{"compound": "Au₂InSn₂Sb", "space_group": "#160", "system": "neutral Au-on-Sn antisite defect (next to 4 Au, 3 Sb and 3 Sn), relative to the pure elements, supercell of 24 atoms", "method": "r2SCAN", "remark": "doubtful", "formation energy E_f [eV]": -0.17}
{"compound": "YAgSi(010) surface", "space_group": "#62", "system": "8.3 Å thick layer", "method": "r2SCAN", "N(E) within ~0.2 eV of E_F [states/eV per atom]": 0.259}
{"compound": "Ti4C2O", "space_group": "C2/m", "system": "(001) surface, 13.9 Å film", "method": "HSE06", "work function [eV]": 4.58}
{"compound": "ordered Cs₁.₅K₀.₅S", "space_group": "#115", "system": "neutral Cs-on-K antisite defect, 24-atom simulation cell", "method": "HSE06", "computed largest E_g near the Fermi energy [eV]": 2.848, "computed gap between the highest occupied and lowest unoccupied levels [eV]": 2.848}